DFT results

When ordered SrZr₀.₅Ti₀.₅O₃ (Pmm2) is calculated with DFT-PBEsol, the E_form is -3.31 eV per atom.